| crystal | space group | case | functional | remark | electron affinity χ [eV] | experimental value |
|---|---|---|---|---|---|---|
| ordered Hf₀.₅Zr₀.₅O₂ (100) surface | Cmmm, #65 | 10.2 Å thick | AM05 | - | 4.27 | - |
| α-cristobalite silica (100) surface | - | 5.0 Å thick | DFT-PBEsol | - | 2.83 | SiO2 (amorphous): electron affinity = 0.9 eV (300 K, approximate) |
| ordered PdTe₀.₅Se₁.₅ | P2₁, #4 | nanosheet, thickness 1 layer | DFT-r2SCAN | doubtful | 3.93 | - |
| rock-salt potassium iodide (001) surface | - | 10.8 Å thick | HSE06@PBE | - | 1.58 | KI (Fm-3m): electron affinity = 1.2 eV |